First-principles data

Calculations on an Al-on-Pt substitution (AlPt) (site 3 of 3) in Pt5Au (P4/mmm) (1 in 20) with DFT-r2SCAN yield a ΔE_sub of -2.95 eV.
Calculations on a P-on-As substitution (PAs) in KZnAs (P-6m2) (1 in 12) with DFT (LDA) (remark: doubtful: it includes the strain energy of another functional's geometry) yield a ΔE_sub of -0.03 eV.
With DFT-HSE06, we obtain for an In-on-Sn substitution (InSn) (site 4 of 5) in AuCu6Sn5 (Pm) (1 in 10) (remark: doubtful: it includes the strain energy of another functional's geometry) a ΔE_sub of 0.00 eV.
Calculations on a S-on-O substitution (SO) (site 5 of 5) in orthorhombic perovskite PZO (Pbam) (1 in 24) with DFT-r2SCAN (remark: doubtful: the cell isn't fully relaxed) yield a ΔE_sub of 2.99 eV.
With DFT-PBEsol, we obtain for an Au-on-Ag substitution (AuAg) (8-fold site) in Ag2CuAsO4 (P1) (1 in 10) a ΔE_sub of 0.98 eV.
Calculations on Be substituting for Si in akimotoite (MgSiO3) (R-3) (1 in 14) with r2SCAN+D3(BJ) (remark: doubtful: it includes the strain energy of another functional's geometry) yield a ΔE_sub of 6.25 eV.
With DFT-PBEsol, we obtain for a Bi-on-S substitution (BiS) in indium monosulfide (Pnnm) (1 in 16) (remark: doubtful: it relaxed to a cell whose proportions differ from the given one's by over 8%) a ΔE_sub of 2.47 eV.
With SCAN, we obtain for O substituting for C in Hf2Ti2CN3 (P4/mmm) (1 in 4) (remark: doubtful: it includes the strain energy of another functional's geometry) a ΔE_sub of -3.72 eV.
Calculations on an O-on-N substitution (O(N)) (site 3 of 3) in Ti4VC2N3 (R3m) (1 in 12) with DFT-PBEsol yield a ΔE_sub of -1.88 eV.
Calculations on In substituting for Pb in a sheet of PbZnSeTe (1 in 9) with DFT-PBEsol yield a ΔE_sub of 0.20 eV.
With r2SCAN+rVV10, we obtain for an Ag-on-In substitution (AgIn) in wurtzite indium nitride (P63mc) (1 in 18) a ΔE_sub of 4.64 eV.
With r2SCAN-L, we obtain for Bi substituting for Ti in δ′-Ti2N (I41/amd) (1 in 20) (remark: doubtful: it includes the strain energy of another functional's geometry) a ΔE_sub of 5.15 eV.
Calculations on a Sb-on-As substitution (SbAs) (4-fold site) in Ca2TiRh4As3 (P-4m2) (1 in 9) with PET-OMat-S (machine-learned potential) yield a ΔE_sub of 0.41 eV.
With BEEF-vdW, we obtain for Bi substituting for Al (6-fold site) in δ-Al3Ni2 (P-3m1) (1 in 18) a ΔE_sub of 2.67 eV.
Calculations on an In-on-Al substitution (In(Al)) in V2Ir3Al (P4/mmm) (1 in 4) with DFT-HSE06 yield a ΔE_sub of 2.67 eV.
Calculations on a Ta-on-vanadium substitution (Ta(V)) in HfTiV2Ge2 (I4mm) (1 in 10) with DFT (LDA) (remark: doubtful: it includes the strain energy of another functional's geometry) yield a ΔE_sub of 0.14 eV.
With DFT-HSE06, we obtain for a S-on-Se substitution (SSe) (site 2 of 4) in a sheet of Hf2ZrTiSe8 (1 in 16) (remark: doubtful: it includes the strain energy of another functional's geometry) a ΔE_sub of -0.27 eV.
With DFT-r2SCAN, we obtain for a P-on-Se substitution (PSe) (site 2 of 3) in TiMoSe3Te (P3m1) (1 in 12) (remark: doubtful: it includes the strain energy of another functional's geometry) a ΔE_sub of 1.14 eV.
Calculations on a Sb-on-Sn substitution (SbSn) (7-fold site) in Pd2NiSn4 (R-3m) (1 in 16) with PET-OMAD-S (machine-learned potential) yield a ΔE_sub of 0.19 eV.
With DFT-HSE06, we obtain for an Al-on-Zn substitution (AlZn) (next to 6 Ag and 2 Au) in AuAg5Zn6 (Cmmm) (1 in 18) a ΔE_sub of -0.13 eV.
Calculations on Cd substituting for In in Rh2PtIn (P4/mmm) (1 in 8) with AM05 (remark: doubtful: it includes the strain energy of another functional's geometry) yield a ΔE_sub of 0.91 eV.
Calculations on a Ge-on-Mn substitution (GeMn) (next to 3 F and 3 S) in LiMn3S4F2 (P-3m1) (1 in 9) with DFT-r2SCAN (remark: doubtful: it includes the strain energy of another functional's geometry) yield a ΔE_sub of 1.67 eV.
With r2SCAN+rVV10, we obtain for a Bi-on-Co substitution (BiCo) (site 1 of 2) in LiCoSO4F (P-1) (1 in 4) a ΔE_sub of 1.89 eV.
With rVV10, we obtain for a Ru-on-Bi substitution (RuBi) in tellurobismuthite (bismuth telluride) (1 in 14) (remark: doubtful) a ΔE_sub of 1.32 eV.
With DFT-r2SCAN, we obtain for an Au-on-Ir substitution (AuIr) in TiIrSi (Pnma) (1 in 8) a ΔE_sub of 1.72 eV.
Calculations on a Cd-on-In substitution (CdIn) in InBiTe2 (R3m) (1 in 7) with DFT-PBEsol yield a ΔE_sub of 0.38 eV.
Calculations on Ge substituting for Cu in CuAu-ordered CuInS2 (P-4m2) (1 in 8) with DFT-r2SCAN yield a ΔE_sub of 2.68 eV.
With MS0, we obtain for a Bi-on-Ta substitution (BiTa) in Hf3TaMn4 (P4/mmm) (1 in 4) (remark: doubtful: it includes the strain energy of another functional's geometry) a ΔE_sub of 2.10 eV.
With DFT-PBEsol, we obtain for an Ag-on-Pd substitution (AgPd) in TiPdZn2 (F-43m) (1 in 8) a ΔE_sub of 1.25 eV.
With DFT-PBEsol, we obtain for an Y-on-Pd substitution (YPd) in TaPd (P4/nmm) (1 in 16) a ΔE_sub of 2.31 eV.
Calculations on a Sb-on-S substitution (SbS) (next to 2 Sn and 1 Zr) in a sheet of ZrSnS2Te2 (1 in 12) with DFT-PBEsol yield a ΔE_sub of 1.83 eV.
Calculations on a Ga-on-Al substitution (GaAl) (8-fold site) in HfNi4Al3 (R-3m) (1 in 12) with SOGGA yield a ΔE_sub of 0.45 eV.